* fluorinated monoclinic HfO2(-111), with 18.3 F per nm², after adding 6.1 HF per nm², one impact of a neutral 50 eV Ar atom, normal incidence at 0 K, aimed 0.1 Å off the highest Hf, the path missing an F 1.6 Å above the top by 1.11 Å and a second F 1.2 Å above the top by 1.72 Å: r2SCAN molecular dynamics (remark: the total energy wasn't well conserved; one trajectory, not a mean) largest kinetic energy acquired by a recoiling O atom of the target 0.79 eV, largest kinetic energy acquired by a recoiling Hf atom of the target 12.07 eV, largest kinetic energy acquired by a recoiling F atom of the target 14.14 eV, largest kinetic energy acquired by a recoiling H atom of the target 1.70 eV